Relaxed structures from a DFT study of an As vacancy near the interface of pseudomorphic In0.5Ga0.5P on GaAs(001)

They can include metastable forms and reference structures, such as a clean host or a free molecule. Learned potentials proposed many of the starting structures, and made any amorphous part.

A periodic cell (As95Ga152In40P96, charge +2, net moment 1 μB), relaxed in HSE06:
383
Lattice="11.3359 11.3359 0 -11.3359 11.3359 0 0 0 33.8213" pbc="T T T"
Ga 2.834 2.835 0.598
Ga -5.668 5.668 0.635
Ga 0 5.669 0.63
Ga 5.67 5.67 0.631
Ga -8.503 8.503 0.603
Ga -2.835 8.503 0.602
Ga 2.835 8.505 0.598
Ga 8.502 8.503 0.601
Ga -5.669 11.337 0.635
Ga 0 11.337 0.636
Ga 5.668 11.337 0.634
Ga 11.335 11.335 0.631
Ga -2.834 14.171 0.603
Ga 2.834 14.17 0.605
Ga 8.5 14.17 0.598
Ga -0.001 17.005 0.638
As 1.407 1.437 2.037
As -1.409 4.232 2.037
As -4.263 7.108 2.043
As 1.405 7.109 2.037
As 7.074 7.106 2.041
As -7.073 9.898 2.043
As -1.408 9.899 2.042
As 4.261 9.899 2.041
As -4.262 12.774 2.042
As 1.405 12.775 2.044
As 7.074 12.776 2.042
As -7.072 15.565 2.037
As -1.407 15.566 2.044
As 4.262 15.568 2.044
As 1.407 18.444 2.044
As -1.406 21.235 2.042
Ga -2.836 5.668 3.427
Ga 2.839 5.675 3.416
Ga -8.503 11.336 3.428
Ga -2.834 11.337 3.434
Ga 2.836 11.339 3.43
Ga 8.499 11.334 3.426
Ga -2.833 17.007 3.431
Ga 2.833 17.004 3.433
Ga -0.006 2.83 3.459
Ga -5.669 8.502 3.476
Ga 0 8.504 3.469
Ga 5.671 8.506 3.468
Ga -5.667 14.172 3.47
Ga 0 14.171 3.476
Ga 5.667 14.169 3.474
Ga -0.003 19.838 3.474
As -4.248 4.265 4.877
As 1.422 4.26 4.855
As -1.427 7.082 4.874
As 4.245 7.078 4.873
As -9.909 9.926 4.878
As -4.247 9.928 4.879
As 1.416 9.932 4.875
As 7.09 9.928 4.876
As -7.086 12.742 4.874
As -1.423 12.746 4.878
As 4.245 12.747 4.878
As 9.914 12.747 4.874
As -4.244 15.59 4.877
As 1.422 15.596 4.876
As -1.421 18.412 4.878
As 4.246 18.414 4.878
Ga 2.828 2.84 6.255
Ga 0.004 5.664 6.258
Ga 5.684 5.684 6.279
Ga -2.836 8.504 6.293
Ga 2.849 8.521 6.274
Ga 8.502 8.503 6.283
Ga -5.667 11.335 6.296
Ga 0.001 11.344 6.296
Ga 5.668 11.338 6.286
Ga 11.321 11.322 6.281
Ga -2.828 14.172 6.293
Ga 2.832 14.173 6.289
Ga 8.487 14.157 6.277
Ga 0.002 17.003 6.292
Ga 5.661 17.003 6.296
Ga 2.832 19.832 6.293
As -1.428 4.284 7.707
As -4.257 7.09 7.715
As 1.382 7.104 7.703
As -7.082 9.914 7.715
As -1.42 9.923 7.715
As 4.25 9.924 7.718
As -9.887 12.745 7.708
As -4.248 12.752 7.715
As 1.415 12.76 7.715
As 7.08 12.757 7.719
As -7.072 15.553 7.706
As -1.412 15.585 7.715
As 4.247 15.587 7.716
As -4.247 18.422 7.718
As 1.417 18.418 7.716
As -1.415 21.249 7.718
Ga -0.158 2.679 8.982
Ga 3.001 5.841 8.966
Ga -2.871 5.664 9.143
Ga -5.674 8.497 9.14
Ga 0.003 8.54 9.144
Ga 5.683 8.518 9.118
Ga -8.508 11.299 9.143
Ga -2.83 11.342 9.141
Ga 8.488 11.323 9.118
Ga 2.836 11.352 9.13
Ga -5.632 14.177 9.144
Ga 0.003 14.174 9.137
Ga 5.653 14.168 9.13
Ga -2.819 17.007 9.129
Ga 2.83 17.001 9.137
Ga -0.003 19.824 9.13
As -1.428 7.098 10.527
As -7.073 12.742 10.527
As 4.265 7.102 10.59
As -4.252 9.917 10.55
As 1.416 9.94 10.558
As 7.085 9.919 10.567
As 9.907 12.742 10.591
As -1.414 12.758 10.557
As 4.248 12.758 10.56
As -4.229 15.586 10.558
As 1.416 15.586 10.559
As 7.063 15.586 10.559
As -1.414 18.42 10.56
As 4.248 18.42 10.557
As 1.416 21.232 10.559
Ga -2.848 8.515 12.001
Ga 2.828 8.54 11.976
Ga -5.655 11.321 11.997
Ga 5.662 11.342 11.975
Ga -0.003 11.351 11.985
Ga -2.819 14.167 11.989
Ga 2.83 14.174 11.982
Ga 8.464 14.175 11.977
Ga -5.631 16.998 11.971
Ga 0.003 17.001 11.979
Ga 5.653 17.006 11.986
Ga -2.829 19.832 11.979
Ga 2.836 19.823 11.99
Ga 0.004 22.634 11.972
Ga -0.151 5.819 12.129
Ga -8.338 14.003 12.151
As 1.388 1.393 13.414
As -1.435 4.227 13.41
As 4.257 4.293 13.411
As -4.251 7.075 13.399
As 1.455 7.087 13.408
As -7.092 9.922 13.399
As -1.421 9.932 13.398
As 4.248 9.932 13.402
As 9.91 9.922 13.403
As -4.242 12.746 13.399
As 1.423 12.75 13.402
As 7.085 12.742 13.403
As -1.418 15.596 13.402
As 4.241 15.594 13.402
As -4.243 18.416 13.402
As 1.42 18.408 13.402
Ga 0.003 2.839 14.838
Ga -5.668 8.501 14.812
Ga -0.015 8.516 14.816
Ga 5.668 8.504 14.801
Ga 2.832 11.343 14.844
Ga 8.499 11.335 14.844
Ga -5.654 14.155 14.817
Ga 0.002 14.172 14.806
Ga 5.661 14.172 14.802
Ga -2.828 17.002 14.844
Ga 2.831 17.002 14.848
Ga 0 19.831 14.802
Ga -2.85 5.682 14.86
Ga 2.828 5.664 14.881
Ga -8.488 11.318 14.863
Ga -2.834 11.336 14.854
As -1.411 1.434 16.241
As -7.076 7.105 16.237
As -1.406 7.105 16.241
As 4.265 7.11 16.24
As -4.262 9.898 16.239
As 1.411 9.899 16.237
As 7.073 9.898 16.235
As -7.076 12.774 16.241
As -1.406 12.775 16.236
As 4.261 12.774 16.237
As -4.26 15.571 16.238
As 1.406 15.566 16.239
As 7.071 15.561 16.238
As -1.407 18.442 16.237
As 1.4 21.23 16.239
As 1.405 4.23 16.258
Ga -5.669 5.67 17.647
Ga -0.003 11.337 17.646
Ga 5.667 11.336 17.644
Ga 0 17.003 17.644
Ga 0 -0.001 17.65
Ga -2.836 2.835 17.683
Ga -0.006 5.673 17.66
Ga 5.668 5.667 17.65
Ga -8.5 8.5 17.68
Ga -2.838 8.505 17.684
Ga 2.832 8.503 17.683
Ga 8.502 8.502 17.676
Ga -5.665 11.332 17.651
Ga -8.497 14.165 17.693
Ga -2.834 14.167 17.679
Ga 2.833 14.17 17.677
P -1.476 4.333 18.972
P 4.195 4.335 18.972
P -4.195 7.001 18.968
P 1.473 7.003 18.972
P -7.142 10.002 18.968
P -1.473 10.002 18.968
P 4.195 10.002 18.966
P 9.861 10.002 18.967
P -9.864 12.668 18.972
P -4.195 12.67 18.968
P 1.473 12.668 18.965
P 7.14 12.669 18.967
P -1.475 15.67 18.965
P 4.195 15.67 18.966
P -4.195 18.338 18.966
P 1.472 18.338 18.966
In -0.001 2.834 20.384
Ga -2.836 5.669 20.414
Ga 2.833 5.668 20.415
In -5.669 8.502 20.381
In -0.002 8.504 20.384
In 5.667 8.502 20.38
Ga -8.502 11.334 20.414
Ga -2.835 11.336 20.411
Ga 2.833 11.336 20.409
Ga 8.501 11.336 20.41
In -5.667 14.169 20.384
In -0.001 14.169 20.377
In 5.667 14.17 20.379
Ga -2.835 17.003 20.409
Ga 2.834 17.004 20.408
In 0 19.838 20.379
P -4.127 4.232 21.804
P 1.542 4.233 21.805
P -1.543 7.104 21.805
P 4.125 7.104 21.804
P -9.795 9.9 21.804
P -4.126 9.9 21.803
P 1.543 9.901 21.804
P 7.21 9.901 21.802
P -7.211 12.771 21.805
P -1.543 12.772 21.802
P 4.125 12.771 21.802
P 9.792 12.771 21.804
P -4.125 15.569 21.804
P 1.542 15.568 21.8
P -1.544 18.439 21.802
P 4.124 18.439 21.802
In -0.001 0 23.206
Ga -2.835 2.834 23.24
Ga 2.834 2.834 23.241
In -5.669 5.668 23.205
In -0.001 5.669 23.207
In 5.668 5.668 23.206
Ga -8.503 8.501 23.239
Ga -2.835 8.502 23.24
Ga 2.833 8.503 23.24
Ga 8.501 8.502 23.238
In -5.668 11.336 23.206
In -0.001 11.337 23.205
In 5.667 11.336 23.204
Ga -2.834 14.17 23.239
Ga 2.833 14.17 23.237
In 0 17.004 23.203
P -1.531 4.256 24.636
P 4.138 4.257 24.636
P -4.14 7.08 24.635
P 1.529 7.081 24.636
P -7.198 9.924 24.635
P -1.53 9.925 24.635
P 4.138 9.925 24.635
P 9.805 9.924 24.635
P -9.807 12.748 24.636
P -4.139 12.748 24.635
P 1.529 12.749 24.634
P 7.196 12.748 24.635
P -1.53 15.593 24.634
P 4.137 15.592 24.634
P -4.139 18.416 24.635
P 1.529 18.415 24.634
In -0.001 2.834 26.053
Ga -2.835 5.668 26.053
Ga 2.834 5.668 26.053
In -5.669 8.502 26.053
In -0.001 8.503 26.053
In 5.668 8.502 26.052
Ga -8.502 11.336 26.052
Ga -2.834 11.337 26.052
Ga 2.833 11.337 26.052
Ga 8.501 11.336 26.052
In -5.668 14.17 26.053
In 0 14.171 26.052
In 5.667 14.17 26.052
Ga -2.834 17.004 26.052
Ga 2.833 17.004 26.052
In -0.001 19.838 26.052
P -4.14 4.257 27.467
P 1.529 4.257 27.467
P -1.53 7.08 27.467
P 4.138 7.08 27.467
P -9.807 9.924 27.467
P -4.139 9.925 27.467
P 1.529 9.926 27.467
P 7.197 9.925 27.467
P -7.198 12.747 27.467
P -1.53 12.748 27.467
P 4.138 12.748 27.467
P 9.805 12.747 27.467
P -4.138 15.593 27.467
P 1.529 15.593 27.467
P -1.53 18.415 27.467
P 4.137 18.415 27.467
In -0.001 0 28.9
Ga -2.835 2.834 28.865
Ga 2.834 2.834 28.865
In -5.669 5.668 28.9
In -0.001 5.669 28.9
In 5.668 5.669 28.9
Ga -8.503 8.502 28.866
Ga -2.835 8.503 28.865
Ga 2.834 8.503 28.865
Ga 8.502 8.502 28.865
In -5.668 11.336 28.9
In 0 11.337 28.901
In 5.667 11.337 28.9
Ga -2.834 14.171 28.866
Ga 2.833 14.171 28.866
In 0 17.004 28.9
P -1.544 4.233 30.298
P 4.125 4.233 30.298
P -4.126 7.105 30.299
P 1.542 7.105 30.298
P -7.211 9.9 30.299
P -1.543 9.901 30.299
P 4.125 9.901 30.299
P 9.793 9.9 30.299
P -9.794 12.772 30.298
P -4.126 12.772 30.299
P 1.542 12.773 30.3
P 7.209 12.772 30.299
P -1.542 15.569 30.3
P 4.124 15.569 30.3
P -4.126 18.44 30.299
P 1.542 18.44 30.299
In -0.001 2.834 31.722
Ga -2.835 5.669 31.692
Ga 2.834 5.669 31.691
In -5.669 8.502 31.725
In 0 8.503 31.724
In 5.668 8.503 31.723
Ga -8.502 11.336 31.692
Ga -2.834 11.337 31.694
Ga 2.834 11.337 31.693
Ga 8.501 11.336 31.692
In -5.668 14.171 31.724
In 0 14.171 31.726
In 5.667 14.171 31.724
Ga -2.834 17.005 31.693
Ga 2.833 17.004 31.695
In -0.001 19.838 31.724
P -4.196 4.336 33.133
P 1.473 4.335 33.132
P -1.475 7.003 33.133
P 4.194 7.003 33.133
P -9.862 10.002 33.133
P -4.195 10.003 33.135
P 1.472 10.004 33.133
P 7.141 10.003 33.134
P -7.141 12.67 33.133
P -1.474 12.67 33.136
P 4.194 12.671 33.135
P 9.862 12.67 33.133
P -4.194 15.67 33.133
P 1.473 15.671 33.138
P -1.474 18.338 33.135
P 4.194 18.338 33.136

A periodic cell (As95Ga152In40P96, charge +1), relaxed in HSE06:
383
Lattice="11.3359 11.3359 0 -11.3359 11.3359 0 0 0 33.8213" pbc="T T T"
Ga 0.001 0.014 0.645
Ga -2.833 2.846 0.612
Ga 2.831 2.844 0.611
Ga -5.669 5.679 0.647
Ga -0.002 5.678 0.642
Ga 5.669 5.68 0.644
Ga -8.505 8.517 0.618
Ga -2.837 8.511 0.614
Ga 2.835 8.513 0.611
Ga 8.508 8.518 0.617
Ga -5.674 11.348 0.649
Ga -0.001 11.346 0.647
Ga 5.674 11.351 0.649
Ga -2.838 14.183 0.618
Ga 2.839 14.184 0.62
Ga 0 17.029 0.658
As 1.405 7.117 2.048
As 7.077 7.119 2.049
As 4.264 9.91 2.049
As -7.076 15.578 2.049
As 1.405 1.452 2.053
As -1.408 4.244 2.051
As -4.266 7.119 2.053
As -7.082 9.916 2.059
As -1.41 9.909 2.052
As -4.271 12.789 2.058
As 1.406 12.786 2.051
As 7.081 12.79 2.058
As -1.406 15.579 2.054
As 4.267 15.581 2.06
As 1.401 18.476 2.071
As -1.403 21.255 2.059
Ga -2.839 5.68 3.445
Ga 2.833 5.68 3.438
Ga -2.84 11.348 3.443
Ga 2.841 11.353 3.44
Ga -2.826 17.026 3.444
Ga 2.83 17.022 3.444
Ga -0.002 2.85 3.484
Ga -5.675 8.515 3.486
Ga -0.004 8.51 3.483
Ga 5.678 8.521 3.481
Ga -8.51 11.354 3.457
Ga 8.513 11.359 3.455
Ga -5.682 14.185 3.494
Ga 0 14.182 3.487
Ga 5.681 14.188 3.498
Ga 0.006 19.889 3.519
As -1.414 1.44 4.907
As -4.232 4.276 4.909
As 1.421 4.275 4.886
As -1.43 7.092 4.887
As 4.251 7.091 4.878
As -4.256 9.944 4.886
As 1.418 9.945 4.876
As 7.097 9.945 4.887
As -9.927 10.001 4.946
As -7.109 12.768 4.906
As -1.423 12.753 4.884
As 4.251 12.759 4.886
As -4.238 15.603 4.882
As 1.424 15.606 4.884
As -1.414 18.434 4.891
As 4.233 18.435 4.886
Ga 2.785 2.833 6.324
Ga -2.811 2.854 6.337
Ga -0.03 5.654 6.295
Ga 5.7 5.703 6.284
Ga -8.512 8.527 6.304
Ga -2.851 8.514 6.298
Ga 2.853 8.539 6.275
Ga 8.523 8.536 6.299
Ga -5.682 11.348 6.306
Ga -0.003 11.345 6.306
Ga 5.68 11.357 6.302
Ga -2.828 14.178 6.303
Ga 2.833 14.18 6.3
Ga 0.006 17.017 6.302
Ga 5.649 17.017 6.298
Ga 0.01 0.115 6.403
As -4.291 7.116 7.71
As 1.375 7.127 7.689
As 7.107 7.106 7.721
As -1.422 9.92 7.717
As 4.259 9.935 7.72
As 9.933 9.95 7.739
As -7.109 9.951 7.732
As -4.25 12.757 7.721
As 1.417 12.759 7.719
As 7.086 12.774 7.731
As -7.055 15.564 7.703
As -1.406 15.59 7.718
As 4.247 15.592 7.723
As 1.416 18.434 7.724
As -1.397 4.277 7.784
As 1.358 1.612 7.904
Ga 3.064 5.921 8.897
Ga -2.875 5.704 9.112
Ga -5.696 8.52 9.142
Ga 5.708 8.544 9.122
Ga -2.832 11.337 9.141
Ga 2.831 11.343 9.14
Ga -8.554 11.368 9.126
Ga 8.529 11.384 9.141
Ga 0.005 14.173 9.14
Ga 5.663 14.183 9.148
Ga -2.807 17.018 9.131
Ga 2.829 17.009 9.138
Ga 0.004 19.848 9.142
Ga -0.03 8.514 9.165
Ga -5.623 14.188 9.157
Ga 0.062 3.204 9.505
As -1.395 7.026 10.542
As -7.049 12.726 10.531
As -1.395 1.48 10.577
As -4.248 4.25 10.559
As 4.287 7.116 10.588
As -9.918 9.923 10.565
As -4.228 9.889 10.553
As 1.418 9.913 10.554
As 7.108 9.946 10.566
As -1.407 12.748 10.555
As 4.246 12.755 10.558
As -4.208 15.586 10.559
As 1.418 15.586 10.559
As -1.407 18.43 10.563
As 4.246 18.423 10.561
Ga 0.06 5.3 11.616
Ga -2.807 8.455 11.98
Ga 2.782 8.471 11.994
Ga 8.504 8.502 11.979
Ga -5.628 11.295 11.994
Ga 0.003 11.327 11.976
Ga 5.639 11.318 11.975
Ga 11.306 11.325 11.953
Ga 8.461 14.135 12.008
Ga -2.807 14.156 11.989
Ga 2.829 14.166 11.982
Ga -5.623 16.987 11.96
Ga 0.005 17.002 11.977
Ga 5.662 16.992 11.969
Ga 2.831 19.831 11.981
Ga -8.271 13.916 12.225
As 1.363 6.887 13.217
As -1.405 4.232 13.336
As 4.273 4.282 13.413
As -4.245 7.058 13.387
As -7.083 9.911 13.399
As -1.409 9.895 13.381
As 4.221 9.894 13.387
As 9.908 9.925 13.402
As -9.956 12.705 13.431
As -4.223 12.727 13.397
As 1.422 12.734 13.395
As 7.05 12.716 13.409
As -1.412 15.591 13.4
As 4.241 15.589 13.396
As -4.245 18.411 13.397
As 1.422 18.409 13.399
Ga 0.01 8.39 14.7
Ga -0.031 2.848 14.805
Ga -2.813 5.65 14.802
Ga 2.784 5.671 14.814
Ga -5.657 8.482 14.798
Ga 5.654 8.49 14.794
Ga -2.814 11.303 14.839
Ga 2.823 11.312 14.833
Ga 8.485 11.325 14.839
Ga -5.639 14.136 14.813
Ga 0.006 14.158 14.797
Ga 5.65 14.158 14.801
Ga -2.829 16.996 14.835
Ga 2.833 16.995 14.838
Ga -0.003 19.829 14.794
Ga -8.483 11.3 14.864
As -1.415 1.423 16.229
As 1.403 4.215 16.23
As -7.07 7.093 16.23
As -1.399 7.077 16.21
As 4.242 7.084 16.21
As 1.393 9.827 16.172
As -4.256 9.881 16.229
As 7.064 9.881 16.231
As -7.07 12.762 16.238
As -1.4 12.755 16.225
As 4.249 12.753 16.229
As 7.086 15.55 16.209
As -4.255 15.559 16.233
As 1.407 15.556 16.232
As -1.408 18.435 16.232
As 1.401 21.217 16.24
Ga -0.003 5.653 17.637
Ga 5.653 5.654 17.628
Ga -5.659 11.318 17.641
Ga 0.003 11.288 17.604
Ga 5.66 11.323 17.635
Ga 0 16.993 17.634
Ga 5.679 16.986 17.624
Ga -0.004 22.665 17.639
Ga -2.824 8.481 17.657
Ga 2.824 8.484 17.655
Ga -2.828 14.149 17.668
Ga -8.504 14.159 17.673
Ga 2.83 14.152 17.667
Ga 8.496 14.159 17.667
Ga -2.841 19.826 17.668
Ga 2.84 19.822 17.672
P 1.468 12.636 18.941
P -1.476 4.32 18.961
P 4.191 4.322 18.962
P -4.188 6.986 18.953
P 1.471 6.987 18.959
P -7.139 9.991 18.963
P -1.471 9.981 18.952
P 4.186 9.983 18.952
P 9.858 9.992 18.959
P -9.864 12.659 18.963
P -4.192 12.658 18.962
P 7.137 12.657 18.958
P -1.474 15.657 18.957
P 4.199 15.655 18.951
P -4.205 18.323 18.954
P 1.473 18.326 18.96
In -0.001 2.825 20.374
Ga -2.833 5.657 20.402
Ga 2.831 5.659 20.404
In -5.661 8.487 20.366
In 0.001 8.488 20.371
In 5.662 8.49 20.366
Ga -8.501 11.326 20.403
Ga -2.829 11.32 20.397
Ga 2.83 11.32 20.395
Ga 8.499 11.327 20.401
In 0.002 14.146 20.356
In -5.667 14.159 20.371
In 5.666 14.159 20.369
Ga -2.839 16.992 20.396
Ga 2.838 16.99 20.395
In -0.001 19.829 20.369
P -4.128 4.223 21.797
P 1.54 4.224 21.801
P -1.544 7.094 21.799
P 4.123 7.095 21.799
P -9.795 9.892 21.797
P -4.124 9.89 21.796
P 1.54 9.89 21.798
P 7.205 9.89 21.794
P -7.211 12.764 21.799
P -1.542 12.76 21.794
P 4.121 12.76 21.792
P 9.79 12.763 21.799
P -4.127 15.56 21.798
P 1.541 15.552 21.785
P -1.547 18.43 21.792
P 4.126 18.429 21.793
In 0 5.662 23.202
Ga -2.833 8.495 23.234
Ga 2.833 8.496 23.235
In -5.666 11.328 23.197
In 0 11.329 23.199
In 5.665 11.329 23.196
Ga -8.502 14.164 23.235
Ga -2.833 14.162 23.23
Ga 2.832 14.161 23.228
Ga 8.5 14.164 23.234
In -5.668 16.998 23.199
In 0.001 16.993 23.188
In 5.668 16.997 23.198
Ga -2.836 19.831 23.23
Ga 2.835 19.83 23.23
In 0 22.665 23.199
P -1.532 4.252 24.634
P 4.138 4.253 24.634
P -4.14 7.075 24.633
P 1.528 7.076 24.635
P -7.198 9.919 24.63
P -1.53 9.92 24.634
P 4.136 9.921 24.633
P 9.804 9.919 24.63
P -9.808 12.743 24.633
P -4.138 12.743 24.631
P 1.528 12.743 24.632
P 7.194 12.743 24.631
P -1.529 15.588 24.629
P 4.135 15.586 24.629
P -4.14 18.411 24.632
P 1.527 18.408 24.625
Ga -8.501 11.333 26.049
Ga 8.501 11.333 26.049
Ga -2.833 17.002 26.049
Ga 2.833 17.001 26.048
In 0.001 19.833 26.046
In 0 2.832 26.051
Ga -2.835 5.667 26.052
Ga 2.834 5.667 26.052
In -5.668 8.5 26.051
In 0 8.502 26.054
In 5.668 8.5 26.05
Ga -2.833 11.335 26.052
Ga 2.833 11.335 26.052
In -5.666 14.168 26.051
In 0 14.168 26.05
In 5.666 14.168 26.05
P -4.142 4.257 27.468
P 1.528 4.257 27.468
P -1.532 7.081 27.469
P 4.138 7.081 27.469
P -9.808 9.923 27.465
P -4.14 9.925 27.468
P 1.528 9.927 27.471
P 7.196 9.925 27.468
P -7.198 12.747 27.467
P -1.53 12.749 27.469
P 4.136 12.749 27.47
P 9.804 12.747 27.466
P -4.138 15.593 27.468
P 1.528 15.593 27.468
P -1.53 18.415 27.467
P 4.136 18.415 27.466
In 0 0.002 28.9
Ga -2.835 2.837 28.867
Ga 2.835 2.836 28.867
In -5.67 5.671 28.904
In 0 5.671 28.903
In 5.67 5.671 28.903
Ga -8.502 8.504 28.867
Ga -2.835 8.506 28.87
Ga 2.835 8.506 28.87
Ga 8.503 8.505 28.867
In -5.668 11.339 28.904
In 0.001 11.342 28.908
In 5.668 11.339 28.903
Ga -2.832 14.174 28.871
Ga 2.833 14.174 28.871
In 0 17.007 28.904
P -1.545 4.237 30.301
P 4.125 4.237 30.301
P -4.129 7.11 30.304
P 1.541 7.109 30.303
P -7.212 9.905 30.302
P -1.545 9.907 30.305
P 4.125 9.907 30.305
P 9.793 9.905 30.302
P -9.795 12.776 30.3
P -4.127 12.777 30.303
P 1.54 12.781 30.31
P 7.209 12.777 30.303
P -1.542 15.574 30.307
P 4.123 15.575 30.306
P -4.125 18.446 30.304
P 1.541 18.445 30.303
In 0 2.841 31.729
Ga -2.835 5.675 31.699
Ga 2.835 5.675 31.698
In -5.67 8.51 31.734
In 0 8.51 31.732
In 5.671 8.511 31.734
Ga -8.503 11.343 31.699
Ga -2.836 11.344 31.704
Ga 2.836 11.345 31.704
Ga 8.503 11.344 31.699
In -5.668 14.178 31.732
In 0.001 14.183 31.742
In 5.669 14.178 31.732
Ga -2.832 17.013 31.703
Ga 2.833 17.014 31.705
In 0.001 19.847 31.732
P -4.196 4.345 33.141
P 1.472 4.343 33.138
P -1.476 7.011 33.14
P 4.194 7.011 33.14
P -9.864 10.014 33.141
P -4.199 10.013 33.145
P 1.473 10.012 33.142
P 7.144 10.014 33.143
P -7.144 12.679 33.14
P -1.477 12.681 33.146
P 4.196 12.681 33.145
P 9.862 12.68 33.14
P -4.196 15.68 33.141
P 4.191 18.35 33.146
P -1.473 18.351 33.144
P 1.474 15.688 33.154
